Simulation summary

2H-WSe2, platinum on the tungsten site (Pt_W)
functional: r²SCAN+rVV10
remark: the spin is unsure
unpaired electrons (charge +1): 1
unpaired electrons (charge -1): 1
unpaired electrons (charge -2): 0.0
local moment on the Pt atom (charge +1, in its PAW sphere): 0.05 μB
local moment on the Pt atom (charge -1, in its PAW sphere): 0.04 μB